MgNi4Al8 (I4/mmm)
functional: r2SCAN
reflectivity (450 nm): 58 %
reflectivity (550 nm): 54 %
reflectivity (633 nm): 52 %
reflectivity (650 nm): 52 %

PdPt$_2$Ag (P4/mmm, No. 123)
functional: r2SCAN
reflectivity (450 nm): 66 %
reflectivity (550 nm): 69 %
reflectivity (633 nm): 73 %
reflectivity (650 nm): 74 %

Sr3PdSn3Ge2 (P-62m)
functional: r2SCAN
reflectivity (450 nm): 51 %
reflectivity (550 nm): 50 %
reflectivity (633 nm): 54 %
reflectivity (650 nm): 55 %

MoFe$_2$GaN (P4/mmm, No. 123)
functional: r2SCAN
reflectivity (450 nm): 54 %
reflectivity (550 nm): 53 %
reflectivity (633 nm): 55 %
reflectivity (650 nm): 55 %

NaCl-type PaN
functional: r2SCAN
reflectivity (450 nm): 26 %
reflectivity (550 nm): 48 %
reflectivity (633 nm): 60 %
reflectivity (650 nm): 61 %

ZrFeCoSn (F-43m)
functional: r2SCAN
reflectivity (450 nm): 49 %
reflectivity (550 nm): 43 %
reflectivity (633 nm): 43 %
reflectivity (650 nm): 43 %

ScIr$_5$Ga$_4$ (P4/mmm, No. 123)
functional: r2SCAN
reflectivity (450 nm): 44 %
reflectivity (550 nm): 44 %
reflectivity (633 nm): 47 %
reflectivity (650 nm): 47 %

Hf$_3$In$_4$ (P4/mbm, No. 127)
functional: r2SCAN
reflectivity (450 nm): 57 %
reflectivity (550 nm): 60 %
reflectivity (633 nm): 54 %
reflectivity (650 nm): 54 %

NbV$_3$Mn$_4$ (Pmmm, No. 47)
functional: r2SCAN
reflectivity (450 nm): 50 %
reflectivity (550 nm): 47 %
reflectivity (633 nm): 49 %
reflectivity (650 nm): 49 %

EuAmZrTiO$_6$ (F$\bar{4}$3m, No. 216)
functional: r2SCAN+U
reflectivity (450 nm): 19 %
reflectivity (550 nm): 16 %
reflectivity (633 nm): 12 %
reflectivity (650 nm): 12 %

Ba2NiCuSb2 (P-6m2)
functional: r2SCAN+rVV10
reflectivity (450 nm): 26 %
reflectivity (550 nm): 38 %
reflectivity (633 nm): 35 %
reflectivity (650 nm): 35 %

CaSnAs (P4/nmm, No. 129)
functional: r2SCAN+rVV10
reflectivity (450 nm): 37 %
reflectivity (550 nm): 42 %
reflectivity (633 nm): 45 %
reflectivity (650 nm): 44 %